DFT results

TiAu4Al [Cmmm]; DFT (PBEsol); volume per atom: 16.2 Å^3/atom
Pb2MgSnSe4 [P2/m], +1.5% uniaxial deformation along [010]; r²SCAN+rVV10+SOC; volume per atom: 26.3 Å^3/atom
Heusler MnCo2Ge, -0.8% uniaxial deformation along [111]; MACE-MPA-0 (machine-learned potential); volume per atom: 11.7 Å^3/atom
NaAlSe2S [Cm]; WC; volume per atom: 23.2 Å^3/atom
MnRhPtIn [F-43m]; HSE06 hybrid DFT; volume per atom: 15.9 Å^3/atom
Cs3TaS2Po2 [Fmm2]; DFT (PBEsol); volume per atom: 43.5 Å^3/atom
TiTaCu2 [P-6m2]; DFT (PBEsol); volume per atom: 14.5 Å^3/atom
LaPdMnGe2 [I-4m2]; DFT-LDA; volume per atom: 18.1 Å^3/atom